Computed values

wurtzite GaN(0001) capacitor with short-circuited Ta(110) electrodes, 8 cation planes thick, bcc Ta strained to fit the film, single domain; RPBE on r²SCAN+rVV10 geometries (remark: not checked against measurements; an interface reacted; carriers spilled into the film in r2SCAN+rVV10, so barriers and fields reflect a pinned band edge, not the interface); out-of-plane electric field in the film (negative when opposite to the polarization) 7.3 MV/cm
a shorted capacitor of tetragonal (P4mm) BaTiO3 (001) between Rh(001) electrodes, 16 cation planes thick, ending in TiO2 below and BaO above, fcc Rh strained to fit the film, abrupt single-domain model, polarized toward the top interface; PBEsol on r²SCAN+rVV10 geometries (remark: not checked against measurements); out-of-plane electric field in the film (negative when opposite to the polarization) 1.0 MV/cm
(001)-oriented polar orthorhombic HfO2 (space group Pca2_1) between short-circuited boron-terminated ZrB2(0001) electrodes, 8 cation monolayers, single-domain state, abrupt contacts to AlB2-type ZrB2 strained onto the film, P defined relative to centrosymmetric cubic fluorite; PBEsol on r²SCAN+rVV10 geometries (remark: not checked against measurements); out-of-plane electric field in the film (negative when opposite to the polarization) 3.9 MV/cm
Ru/o-Hf0.5Zr0.5O2/Ru stack in short circuit ((111)-oriented Pca2_1 film, (0001)-oriented metal), cation-ordered monodomain film of 8 cation layers, hcp Ru electrodes strained to the film lattice, sharp interfaces, P relative to cubic fluorite; r²SCAN+rVV10 (remark: not checked against measurements); out-of-plane electric field in the film (negative when opposite to the polarization) 1.1 MV/cm
Cu/o-HfO2/Cu stack in short circuit ((001)-oriented Pca2_1 film, (111)-oriented metal), thickness 8 cation planes, fcc-Cu strained in plane to the ferroelectric, atomically sharp interfaces, monodomain, polarization with respect to the cubic fluorite phase; r²SCAN+rVV10 (remark: not checked against measurements; the electrode is strained by up to 5.3%); out-of-plane electric field in the film (negative when opposite to the polarization) 1.4 MV/cm
(001)-oriented polar orthorhombic Hf0.5Zr0.5O2 (space group Pca2_1) between short-circuited titanium-terminated TiC(111) electrodes, d = 8 cation planes, ordered cation sublattice, B1-phase TiC strained to be commensurate with the film, one domain, abrupt junctions, P referred to the cubic fluorite parent phase; PBEsol on r²SCAN+rVV10 geometries (remark: not checked against measurements; the film became distorted at an interface); out-of-plane electric field in the film (negative when opposite to the polarization) -1.2 MV/cm
a shorted capacitor of polar (Pca21) Hf0.5Zr0.5O2 (001) between W(110) electrodes, 8 cation planes thick, ordered alloy, bcc W strained to fit the film, abrupt single-domain model, polarization counted from cubic fluorite, with 1/2 H added for each outermost cation at its top interface, polarized away from the top interface; LDA on r²SCAN+rVV10 geometries (remark: not checked against measurements); out-of-plane electric field in the film (negative when opposite to the polarization) 0.3 MV/cm
wurtzite Al0.67Sc0.33N(0001) capacitor with short-circuited Pt(111) electrodes, 8 cation planes thick, ordered alloy with zigzag chains of the rarer cation, fcc Pt strained to fit the film, abrupt single-domain model, with 1/3 N added for each outermost cation at its top interface, polarized toward the top interface; PBEsol on r²SCAN+rVV10 geometries (remark: not checked against measurements); out-of-plane electric field in the film (negative when opposite to the polarization) 2.0 MV/cm
Mo/o-Hf0.5Zr0.5O2/Mo stack in short circuit ((001)-oriented Pca2_1 film, (110)-oriented metal), 8 cation planes thick, ordered alloy, bcc Mo strained to fit the film, abrupt single-domain model, polarization counted from cubic fluorite, with Ta in place of all the outermost cations and 1/2 O added for each outermost cation at its top interface, polarized away from the top interface; RPBE on r²SCAN+rVV10 geometries (remark: not checked against measurements); out-of-plane electric field in the film (negative when opposite to the polarization) -2.8 MV/cm
ferroelectric t-PbTiO3(001) (P4mm) between (001)-oriented iridium plates with no voltage across them, 17 cation planes thick, ending in TiO2, fcc Ir strained to fit the film, abrupt single-domain model; RPBE on r²SCAN+rVV10 geometries (remark: not checked against measurements; carriers spilled into the film in r2SCAN+rVV10, so barriers and fields reflect a pinned band edge, not the interface); out-of-plane electric field in the film (negative when opposite to the polarization) -2.3 MV/cm
short-circuited TiN(111)/wz-Al0.67Sc0.33N(0001)/TiN(111) heterostructure with each electrode terminated by its Ti plane, 8 cation planes thick, ordered alloy with zigzag chains of the rarer cation, rock-salt TiN strained to fit the film, single domain, with 1/3 N added for each outermost cation at its top interface, polarized away from the top interface; PBEsol on r²SCAN+rVV10 geometries (remark: not checked against measurements; the electrode is strained by up to 5.6%; an interface reacted; carriers spilled into the film in r2SCAN+rVV10, so barriers and fields reflect a pinned band edge, not the interface); out-of-plane electric field in the film (negative when opposite to the polarization) 11.3 MV/cm
a shorted capacitor of tetragonal (P4mm) BaTiO3 (001) between RuO2-ended SrRuO3(001) electrodes, 9 cation planes thick, ending in BaO, cubic perovskite SrRuO3 strained to fit the film, abrupt single-domain model, polarity named as it started; LDA on r²SCAN+rVV10 geometries (remark: not checked against measurements; the film is so thin that its interfaces distort its middle; the film lost most of its polarization as it relaxed); out-of-plane electric field in the film (negative when opposite to the polarization) -0.4 MV/cm